DFT results

Q: What does PBEsol give for Nb10AgAu (C2/m)?
A: The bulk modulus B is 187 GPa.